Computed values

Formula; Symmetry; Theory; Formation energy from the elements [eV per atom]
Sr2Rh4IrB4; Fmmm; r2SCAN; -0.65
V₂Os₆C; P3̄m1, no. 164; r2SCAN; -0.20